DFT results

With r²SCAN, we obtain for the (20-1) face of RbO6 [C2/c] (remark: perhaps lowered by a distortion) a surface energy of 0.17 J/m².

Calculations on the (103) face of Os2ThGe2 [I4/mmm] with r²SCAN yield a surface energy of 1.53 J/m².

With r²SCAN, we obtain for the (010) face of Mg5Sc [Cmmm] a surface energy of 0.75 J/m².

With r²SCAN, we obtain for the (100) face of TiRu2Si [Fm-3m] a surface energy of 3.09 J/m².

With r²SCAN, we obtain for the (13-1) face of MoLaO4 [C2/c] a surface energy of 0.85 J/m².

Calculations on the (110) face of ZnIr5Sc2B2 [P4/mbm] (another cut) with r²SCAN yield a surface energy of 2.28 J/m².

With DFT-LDA, we obtain for the (01-13) face of hexagonal perovskite Ta4Ba5O15 a surface energy of 1.07 J/m².

Calculations on the (11-1) face of HgCu2SiTe3Se [Cm] with r²SCAN+rVV10 yield a surface energy of 0.49 J/m².